Computed values

DFT-r2SCAN predicts that a neutral carbon vacancy defect (site 1 of 2) in hexagonal zirconium aluminum carbide (Zr4AlC3) [P63/mmc] (48-atom supercell) has a D(E) averaged from about 0.4 eV below to about 0.4 eV above E_F of 0.286 states/eV per atom.
HSEsol gives hafnium at the yttrium position in CsCl-type InY (substitution level 1/16) a D(E) averaged from about 0.4 eV below to about 0.4 eV above E_F of 0.479 states/eV per atom.
vdW-DF2 gives La3Rh2In3 [P-1] a D(E) averaged from about 0.4 eV below to about 0.4 eV above E_F of 0.613 states/eV per atom.
DFT-HSE06 predicts that a neutral zirconium-on-gallium antisite in tetragonal Sc-Zr-Ru-Ga compound ScZrRuGa [P4mm] (32-atom supercell) has a D(E) averaged from about 0.4 eV below to about 0.4 eV above E_F of 0.395 states/eV per atom.
DFT-HSE06 gives a neutral titanium vacancy defect (site 2 of 4) in tetragonal V2Ti4C3N3 [P4mm] (48-atom supercell) a D(E) averaged from about 0.4 eV below to about 0.4 eV above E_F of 0.303 states/eV per atom.
r2SCAN+SOC predicts that monoclinic Ca-Pt-In-Sn compound Ca2Pt2In3Sn [Cm] has a D(E) averaged from about 0.4 eV below to about 0.4 eV above E_F of 0.348 states/eV per atom.
HISS predicts that a substitutional molybdenum impurity (16-fold site) in hexagonal Nb [P63/mmc] (substitution level 1/36) has a D(E) averaged from about 0.4 eV below to about 0.4 eV above E_F of 0.465 states/eV per atom.
HSE12s gives cubic Hf-Fe-Pt compound HfFe4Pt [F-43m] a D(E) averaged from about 0.4 eV below to about 0.4 eV above E_F of 0.441 states/eV per atom, a near-E_F spin polarization of -48.35 % and a largest single-site spin moment (m_max) of 3.290 Bohr magnetons.
DFT (LDA) predicts that a neutral silicon-on-cobalt antisite in tetragonal hafnium cobalt silicide (HfCoSi) [P4/nmm] (24-atom supercell) has a D(E) averaged from about 0.4 eV below to about 0.4 eV above E_F of 0.595 states/eV per atom.
DFT-r2SCAN predicts that a neutral scandium vacancy defect (16-fold site) in rhombohedral Sc-Fe compound ScFe3 [R-3m] (36-atom supercell) has a D(E) averaged from about 0.4 eV below to about 0.4 eV above E_F of 0.787 states/eV per atom, a near-E_F spin polarization of -58.23 %, a total magnetic moment per cell of 59.46 Bohr magnetons and a largest single-site spin moment (m_max) of 2.712 Bohr magnetons.
rev-vdW-DF2 gives a neutral germanium-on-ruthenium antisite in tetragonal Ru2LaGeP [I4mm] (25-atom supercell) a D(E) averaged from about 0.4 eV below to about 0.4 eV above E_F of 0.502 states/eV per atom.
DFT-PBEsol gives a neutral zinc vacancy defect in tetragonal Ru-Cu-Zn compound RuCuZn2 [P4/mmm] (32-atom supercell) a D(E) averaged from about 0.4 eV below to about 0.4 eV above E_F of 0.470 states/eV per atom.